Simulation summary

| Compound | Case | Method | Remark | Result |
|---|---|---|---|---|
| ZnO:Se (wurtzite, 4.17% of anion sites substituted) | σ = 0, Zn48O46Se2 supercell, monodomain | DFT-LDA | not checked against measurements | elastic constant C11 212 GPa; elastic constant C12 131 GPa; elastic constant C13 117 GPa; elastic constant C33 234 GPa; elastic constant C44 37 GPa |
| the gas-phase dissociative ionization e⁻ + OCH2CF3 → CF3CH2 + O⁺ + 2 e⁻ | parent molecule: 2,2,2-trifluoroethoxyl radical | PBE0-D3(BJ)//ωB97X-D3(BJ) | not checked against measurements | thermochemical threshold energy at 0 K 17.74 eV |
| an N vacancy near the interface of amorphous Al2O3 on amorphous Si3N4 | 0.2 Å into the amorphous Si3N4 from interface 2, at a site bonded to 2 Al + 2 Si | HSE06 hybrid DFT | one site in one model | net spin moment (charge state +1) 0.00 μB; shortest distance across the vacancy, Si-Al (charge state +1) 2.51 Å |
| TiN(100) (clean surface) | reaction [C6H6N]* + Mo(C6H6)2 → [C6H6N]Mo(C6H6)* + C6H6 at a full inhibitor layer of aniline (bound by aniline → C6H6N* + ½ H2; 4.5 per nm²), 1.78 nm² supercell | r2SCAN+rVV10 | not checked against measurements; a structure isn't fully relaxed; from a constrained structure, not a true saddle | transition-state energy (relative to the separated reactants) 5.17 eV; activation barrier (from the adsorbed state) 5.77 eV |